Simulation summary

At the B1WC level, BaMg7O8 (space group P-6m2) (remark: doubtful: it includes the strain energy of another functional's geometry) shows an E_mix (ref. BaO and MgO, both P63/mmc) of 240.6 meV per atom.